DFT results

- lone Ti adatom at a step of V(110) whose edge runs along a close-packed row: transition-state theory on PBEsol (remark: the same calculation in r2SCAN+rVV10 missed its lab check on barriers; the prefactor is assumed, and may be tenfold off) rate per path of descending the step by exchange (25 °C) 1.8e+06 s⁻¹, rate per path of descending the step by exchange (100 °C) 3.3e+07 s⁻¹, rate per path of descending the step by exchange (250 °C) 9.3e+08 s⁻¹, rate per path of descending the step by exchange (400 °C) 5.9e+09 s⁻¹
- lone Fe adatom at a step of Cu(100) whose edge runs along a close-packed row: transition-state theory on PBEsol with r2SCAN+rVV10's prefactor (remark: the same calculation in r2SCAN+rVV10 missed its lab check on barriers; the prefactor is assumed, and may be tenfold off) rate per path of descending the step by exchange (25 °C) 47000 s⁻¹, rate per path of descending the step by exchange (100 °C) 1.8e+06 s⁻¹, rate per path of descending the step by exchange (250 °C) 1.2e+08 s⁻¹, rate per path of descending the step by exchange (400 °C) 1.2e+09 s⁻¹
- lone Sb adatom at a step of Al(100) whose edge runs along a close-packed row: transition-state theory on RPBE with r2SCAN+rVV10's prefactor (remark: the same calculation in r2SCAN+rVV10 missed its lab check on barriers; the prefactor is assumed, and may be tenfold off) rate per path of descending the step by exchange (25 °C) 8.5e-06 s⁻¹, rate per path of descending the step by exchange (100 °C) 0.026 s⁻¹, rate per path of descending the step by exchange (250 °C) 240 s⁻¹, rate per path of descending the step by exchange (400 °C) 39000 s⁻¹
- one Ti adatom at the A step of Ag(111), the step with a square microfacet: transition-state theory on PBEsol with r2SCAN+rVV10's prefactor (remark: the same calculation in r2SCAN+rVV10 missed its lab check on barriers; the adatom is metastable, as it's lower once it enters or rearranges the surface; the prefactor is assumed, and may be tenfold off) rate per path of descending the step by exchange (25 °C) 1.2e+09 s⁻¹, rate per path of descending the step by exchange (100 °C) 5.3e+09 s⁻¹, rate per path of descending the step by exchange (250 °C) 2.8e+10 s⁻¹, rate per path of descending the step by exchange (400 °C) 7.1e+10 s⁻¹
- homoepitaxial Ru adatom at the A step of Ru(0001) (square microfacet, W in every third edge site): transition-state theory on PBEsol (remark: the same calculation in r2SCAN+rVV10 missed its lab check on barriers; the added element's arrangement is assumed; the prefactor is assumed, and may be tenfold off) rate per path of descending the step by exchange (25 °C) 13 s⁻¹, rate per path of descending the step by exchange (100 °C) 2600 s⁻¹, rate per path of descending the step by exchange (250 °C) 1.1e+06 s⁻¹, rate per path of descending the step by exchange (400 °C) 3e+07 s⁻¹
- lone Co adatom at a step of Rh(100) whose edge runs along a close-packed row: transition-state theory on r2SCAN+rVV10 with PBEsol's prefactor (remark: this method missed its lab check on barriers; the program warned about an electronic state; the slab's magnetism may be an artefact; the prefactor is assumed, and may be tenfold off) rate per path of descending the step by exchange (25 °C) 6.2e-06 s⁻¹, rate per path of descending the step by exchange (100 °C) 0.023 s⁻¹, rate per path of descending the step by exchange (250 °C) 260 s⁻¹, rate per path of descending the step by exchange (400 °C) 47000 s⁻¹
- a single Ti adatom at an A step (with a square microfacet) of Pd(111): transition-state theory on RPBE with PBEsol's prefactor (remark: the same calculation in r2SCAN+rVV10 missed its lab check on barriers; the adatom is metastable, as it's lower once it enters or rearranges the surface; the program warned about an electronic state; the slab's magnetism may be an artefact; the prefactor is assumed, and may be tenfold off) rate per path of descending the step by exchange (25 °C) 1.7e+09 s⁻¹, rate per path of descending the step by exchange (100 °C) 8e+09 s⁻¹, rate per path of descending the step by exchange (250 °C) 4.8e+10 s⁻¹, rate per path of descending the step by exchange (400 °C) 1.3e+11 s⁻¹
- one adsorbed Os atom at an A-type step (square, {100}-like step face) on Os(0001): transition-state theory on PBEsol with r2SCAN+rVV10's prefactor (remark: the same calculation in r2SCAN+rVV10 missed its lab check on barriers; the prefactor is assumed, and may be tenfold off) rate per path of descending the step by exchange (25 °C) 9.9e-06 s⁻¹
- one Ti adatom at the A step of Zr(0001), the step with a square microfacet: transition-state theory on RPBE with PBEsol's prefactor (remark: the same calculation in r2SCAN+rVV10 missed its lab check on barriers; functionals disagree on its spin; the slab's magnetism may be an artefact; the prefactor is assumed, and may be tenfold off) rate per path of descending the step by exchange (25 °C) 1.5e+06 s⁻¹, rate per path of descending the step by exchange (100 °C) 2.9e+07 s⁻¹, rate per path of descending the step by exchange (250 °C) 8.8e+08 s⁻¹, rate per path of descending the step by exchange (400 °C) 5.8e+09 s⁻¹
- lone Ti adatom on stepped Pt(111) at the B step (triangular microfacet): transition-state theory on r2SCAN+rVV10 with PBEsol's prefactor (remark: this method missed its lab check on barriers; the adatom is metastable, as it's lower once it enters or rearranges the surface; the slab's magnetism may be an artefact; the prefactor is assumed, and may be tenfold off; only a scale, as the barrier is under 3 kT) rate per path of descending the step by exchange (25 °C) 4.5e+11 s⁻¹, rate per path of descending the step by exchange (100 °C) 6.9e+11 s⁻¹, rate per path of descending the step by exchange (250 °C) 1.1e+12 s⁻¹, rate per path of descending the step by exchange (400 °C) 1.5e+12 s⁻¹
- one Co adatom at the A step of Ir(111), the step with a square microfacet: transition-state theory on r2SCAN+rVV10 (remark: this method missed its lab check on barriers; the prefactor is assumed, and may be tenfold off) rate per path of descending the step by exchange (25 °C) 0.0081 s⁻¹, rate per path of descending the step by exchange (100 °C) 6.5 s⁻¹, rate per path of descending the step by exchange (250 °C) 13000 s⁻¹, rate per path of descending the step by exchange (400 °C) 920000 s⁻¹
- lone Sb adatom on stepped Hf(0001) at the B step (triangular microfacet): transition-state theory on r2SCAN+rVV10 with PBEsol's prefactor (remark: this method missed its lab check on barriers; the program warned about an electronic state; the slab's magnetism may be an artefact; the prefactor is assumed, and may be tenfold off) rate per path of descending the step by exchange (25 °C) 2.2e+10 s⁻¹, rate per path of descending the step by exchange (100 °C) 5.2e+10 s⁻¹
- a single Mo adatom at a close-packed step, with Cu in every second site of its edge, of Mo(110): transition-state theory on r2SCAN+rVV10 (remark: this method missed its lab check on barriers; the adatom is metastable, as it's lower once it enters or rearranges the surface; the slab's magnetism may be an artefact; the added element's arrangement is assumed; the prefactor is assumed, and may be tenfold off) rate per path of descending the step by exchange (25 °C) 230000 s⁻¹, rate per path of descending the step by exchange (100 °C) 5.7e+06 s⁻¹, rate per path of descending the step by exchange (250 °C) 2.2e+08 s⁻¹, rate per path of descending the step by exchange (400 °C) 1.7e+09 s⁻¹
- one Sb adatom at the A step of Zn(0001), the step with a square microfacet: transition-state theory on RPBE with r2SCAN+rVV10's prefactor (remark: the same calculation in r2SCAN+rVV10 missed its lab check on barriers) rate per path of descending the step by exchange (25 °C) 8.4e+10 s⁻¹
- one Cu adatom at the A step of Re(0001), the step with a square microfacet: transition-state theory on r2SCAN+rVV10 (remark: this method missed its lab check on barriers; the prefactor is assumed, and may be tenfold off) rate per path of descending the step by exchange (25 °C) 0.63 s⁻¹, rate per path of descending the step by exchange (100 °C) 210 s⁻¹, rate per path of descending the step by exchange (250 °C) 160000 s⁻¹, rate per path of descending the step by exchange (400 °C) 6.3e+06 s⁻¹